Within r2SCAN meta-GGA, PdIn3 in #62 is found to have an avg. Bader charge (Pd) of -0.84 e and an avg. Bader charge (In) of 0.28 e.
CsGeICl2 in #8 was studied in r2SCAN+rVV10, where its effective mass of electrons equals 0.15 m0.